First-principles data

* free pair of neutral tantalum and lead atoms, for the lowest state found, signed by the polarity of the lead end: scalar-relativistic r2SCAN dipole moment at a separation of 0.45 Å -2.61 D, dipole moment at a separation of 0.5 Å -2.50 D, dipole moment at a separation of 0.6 Å -3.75 D, dipole moment at a separation of 0.7 Å -5.95 D, dipole moment at a separation of 0.8 Å -5.24 D, dipole moment at a separation of 0.9 Å -5.21 D
* gaseous Nb(SiH2ClNC(CH3)3)(N(CH3)2)3Cl: ωB97X-D3(BJ) electric dipole magnitude 2.53 D
* gaseous W((CH3)3CN)2(N(CH3)2)2: ωB97X-D3(BJ) electric dipole magnitude 0.29 D
* gaseous ScBrI2: ωB97X-D3(BJ) electric dipole magnitude 0.19 D
* gaseous Hf(CH3O)2F2: ωB97X-D3(BJ) electric dipole magnitude 3.43 D
* gaseous NiI2: ωB97X-D3(BJ) electric dipole magnitude 0.00 D
* gaseous Pt(CH3O)2(CO)2: ωB97X-D3(BJ) electric dipole magnitude 3.37 D
* gaseous Ga2(C5H9O2)2(C4H9)4 (C5H9O2 has SMILES [O-]CC1CCCO1, C4H9 has SMILES [CH2-]C(C)C), from the crystal with space group P-1, 1 formula unit per primitive cell, hypothetical packing copied from the Al analogue: rev-vdW-DF2 magnitude of the molecular dipole 0.00 D, lowest harmonic vibrational wavenumber 16 1/cm, mean r(Ga–O) 2.235 Å, mean r(Ga–C) 1.985 Å